Simulation summary

At the ωB97M-V//ωB97X-D3(BJ) level, gaseous MoCp(NO)⁻ (quartet, anion of: (cyclopentadienyl)(nitrosyl)molybdenum) (remark: the doublet is spin-contaminated, so the true gap may differ much) shows an electronic energy of the doublet relative to the quartet of 0.47 eV. According to ωB97X-D3(BJ), the reactant complex of the gas-phase ligand exchange Pt(CH3)3Cp + BH3 → PtH(CH3)2Cp + BH2CH3 (S = 0) has a Pt-C distance (bond that the reaction breaks) of 2.02 Å, a Pt-C Mayer bond order (bond that the reaction breaks) of 1.01, a B-H distance (bond that the reaction breaks) of 1.29 Å, a B-H Mayer bond order (bond that the reaction breaks) of 0.58, a Pt-H distance (bond that the reaction forms) of 1.77 Å and a Pt-H Mayer bond order (bond that the reaction forms) of 0.33. At the PBE0-D3(BJ)//ωB97X-D3(BJ) level, gaseous IrCp(NH3)⁻ (doublet, rearranged, anion of: ammine(cyclopentadienyl)iridium) shows an electronic energy of the quartet relative to the doublet of 0.41 eV. According to r²SCAN, a Zn atom (bonded to 4 O; to 5 O without the defect; 3.72 Å from the defect) at interstitial H (charge -1; as a hydroxyl; nearest metals Ga at 2.4 Å, Zn at 2.5 Å, In at 3.1 Å, Ga at 3.4 Å and Zn at 3.6 Å) in low-density amorphous InGaZnO₄ (5.53 g/cm³) (remark: such values missed their lab check; a learned potential made the glass; metals trap two of the electrons, and in HSE06 such forms are almost never as stable as charge +1; includes a lasting rearrangement of the glass; the sign means little, as η is near 1) has a quadrupole coupling C_Q of ⁶⁷Zn of -20.8 MHz and a field-gradient asymmetry η of 0.93. According to harmonic transition-state theory on RPBE//rev-vdW-DF2, C₂H₆(ads) → C₂H₅(ads) + H(ads) on NiAl(110) with mixed Al/Ni termination (remark: the reactant is unbound in this method, so this means little) has a log10 of the forward rate constant in s⁻¹ (200 °C) of -4.7, a log10 of the forward rate constant in s⁻¹ (300 °C) of -1.9 and a log10 of the forward rate constant in s⁻¹ (400 °C) of 0.0. According to LC-ωPBE-D3(BJ)/SMD//B3LYP-D4, the aqueous cleavage of the Si-O bond of Si(CH3)2(OH)-OSiH3 (a cluster model of a low-k organosilicate) by water (helped by H3PO4) (3 further explicit waters, etchant at 1 mol/L, associative path) (remark: this method missed its lab check) has a Gibbs energy barrier at 25 °C (largest rise from the reactants or any minimum reached first) of 98.3 kJ/mol and a log10 of the Eyring rate per bond in s⁻¹ (25 °C, 1 mol/L of etchant) of -4.4. According to RPBE//rev-vdW-DF2, MeC(NMe)2* + H₂O* → MeC(NMe)(NHMe)* + OH* on Ni(111) (HMe-amd: N,N'-dimethylacetamidine, Me-amd: N,N'-dimethylacetamidinate) (remark: not checked against measurements) has a reaction energy (each species adsorbed separately) of 0.29 eV. According to r²SCAN, m-ZrO₂ (space group P21/c) with substitutional Al at 12.5% and Si at 6.25% of cation sites plus charge-compensating vacancies at 3.12% of O sites (zero pressure, one Zr₂₆Al₄Si₂O₆₂ SQS) (remark: not checked against measurements) has a shortest edge of the pseudocubic cell of 5.100 Å, a middle edge of the pseudocubic cell of 5.104 Å and a longest edge of the pseudocubic cell of 5.355 Å. According to PBEsol ΔSCF on r2SCAN+rVV10 geometries, an O atom (in C4H10AlO; bonded to C and Al, and to Si of the surface) of reacted AlMe2(OiPr) (split into C4H10AlO (on Co and Si) and CH3 (on Si)) on adsorbate-free CoSi₂(111) cut to expose an intact Si-Co-Si sandwich layer (surface coverage 0.91 nm⁻²) (remark: not checked against measurements; other products may be lower) has a core-level O 1s binding-energy shift (relative to O bonded to C and Al in gaseous AlMe2(OiPr), after adding the adsorbate-free surface's work function) of 0.81 eV. At the r2SCAN+rVV10 level, W adatom on a free-standing 1H-MoSe₂ monolayer containing a single top-layer Se vacancy (deposited from above, final relaxed position) (remark: this method missed its lab check) shows a height above the sheet's mid-plane of 1.08 Å. According to ωB97X-D3(BJ), gaseous Zr(SH)2 (name: bis(sulfanyl)zirconium) (remark: a ground state's spin is unsure) has a Hirshfeld charge on the Zr atom of 0.39 e, a Hirshfeld charge on each sulfanyl ligand of -0.19 e, a Hirshfeld spin population on the Zr atom of 1.90 and a Hirshfeld spin population on each sulfanyl ligand of 0.05. According to PBE0-D3(BJ), the gas-phase reaction Cu(NEt2) → Cu(NHEt) + C2H4 has a magnitude of the transition state's imaginary frequency of 1903 cm-1, a C-H distance in the transition state (breaking bond) of 1.544 Å, a N-C distance in the transition state (breaking bond) of 1.528 Å and a N-H distance in the transition state (forming bond) of 1.226 Å. At the RPBE//rev-vdW-DF2 level, the reaction AlH(CH3)I* → AlH(CH3)* + I* on Al-terminated γ-TiAl(110) shows an activation barrier from the adsorbed reactant of 0.07 eV and an energy of the transition state relative to the gas-phase reactant of -1.17 eV. At the transition-state theory on HSE06-D3(BJ) on r2SCAN+rVV10 geometries level, NH₃/porous graphene (one molecule, free-standing sheet, fused two-ring C10 unit removed, 8 rim atoms with one H each) (remark: not checked against measurements; rough, by a factor of ten or more; no tunnelling) shows a log10 of the rate of crossing the barrier through the sheet in s⁻¹ (per opening, from the gas at 1 bar, 25 °C) of 1.3 and a log10 of the rate of crossing the barrier through the sheet in s⁻¹ (per opening, from the gas at 1 bar, 400 °C) of 4.0. At the r2SCAN+rVV10//rev-vdW-DF2 level, Ta(CO)₃* + CO* formation from Ta(CO)₄* on the (101̄1) plane of ε-TaN with a terminating N layer (remark: the same calculation in rev-vdW-DF2 missed its lab check) shows an activation barrier from the adsorbed reactant of 0.40 eV. According to r2SCAN + T-matrix and Boltzmann transport, interstitial Li in diamond cubic Si (space group Fd-3m) (charge +1, no free-carrier scattering, 1e20 defects/cm³) (remark: this method missed its lab check on dopants that give free carriers) has a reduction of the lattice thermal conductivity at 300 K of 16 % and an added thermal resistivity at 300 K of 1.2 m K/kW.